First-principles data

non-SCC DFTB (tight binding) gives β-cristobalite silica (Fd-3m) (+2.4% uniaxial strain along [111], other dimensions held) a strain energy of 7.826 meV/atom and an axial stress under uniaxial loading (tensile positive) of 6.364 GPa.
PET-OMAD-S (machine-learned potential) predicts that Al3Ga2N7Sc2 (Cm) (remark: without LO-TO splitting) has a highest phonon wavenumber at q = 0 (without LO–TO splitting) of 717 1/cm.